When an isolated Cu adatom on one Pt layer pseudomorphic with Ru(0001) is calculated with PBEsol (remark: not checked against measurements; the added element's arrangement is assumed), the lowest-barrier direction's hop activation energy is 0.140 eV.
We ran r2SCAN+rVV10 on a single Ru adatom on two layers of pseudomorphic Ni on Cu(100) (remark: not checked against measurements; the added element's arrangement is assumed) and found that its lowest-barrier direction's hop activation energy is 0.826 eV and its adatom–substrate atom exchange barrier is 0.872 eV.
We ran RPBE on an isolated Ru adatom on W(110) whose top layer contains Ta at a fraction of 1/4 (remark: not checked against measurements; the added element's arrangement is assumed) and found that its lowest-barrier direction's hop activation energy is 1.122 eV.